Simulation summary

LaYIrGa(010) (space group Amm2, orthorhombic), slab thickness = 10.4 Å by BEEF-vdW (remark: doubtful: it includes the strain energy of another functional's geometry) -> surface energy 1.02 J/m2
Cs₂PdS₂(010) (space group Immm, orthorhombic), slab thickness = 11.0 Å by GGA-PBEsol -> ionization potential 3.74 eV